[PET-MAD-S 1.6+D3(BJ) (machine-learned potential)] SnZnSe2 in P3m1, #156: volume = 27.5 Å³ per atom
[DFT (r2SCAN)] Mg2Hg3Zn2Te7 in R3m, #160, -0.75% (10-10) biaxial strain: volume = 32.7 Å³ per atom
[SCAN] BaSrCa2Bi2O in I4mm, #107: hole mass (harmonic mean over directions) = 0.211 m_e
[OFR2] molybdenum monocarbide (MoC) in P63/mmc, #194: formation energy = -0.06 eV per atom [expt.: MoC (phase not stated): formation enthalpy = -8.368 kJ/mol, or -0.04336 eV/atom (298 K)]
[DFT (PBEsol)] Pd2Pb in P63/mmc, #194, -2% (0001) biaxial strain: volume = 17.1 Å³ per atom
[OFR2] Hf6CoGa2 in P-62m, #189, at 16 GPa: computed band gap = 0.00 eV
[RPA@r2SCAN] Ti2CrZn in P4/mmm, #123: formation energy = -0.10 eV per atom
[DFT (r2SCAN)] CsVBr6 in F-43m, #216, using the CsVCl6 cell parameters: mean distance to the nearest neighbour = 2.576 Å, mean distance from the Br site to its first shell of neighbours = 2.431 Å
[DFT (PBEsol)] Fe5Pt4Ni4 in I4/m, #87, at 8 GPa: density of states within about 0.4 eV of the Fermi level = 1.101 states/eV per atom, spin polarisation near the Fermi level = -35.68 %, largest spin moment on one atom = 2.666 μB
[DFT (PBEsol)] Ti2CrCN2 in Fmm2: net magnetic moment = 0.00 μB per atom
[SevenNet-l3i5 (machine-learned potential)] Au3AgSn3 in Cm, #8, +0.5% (100) biaxial strain: volume = 23.1 Å³ per atom
[hybrid DFT (HSE06)] ScPtCuIn in F-43m, #216: formation energy = -0.79 eV per atom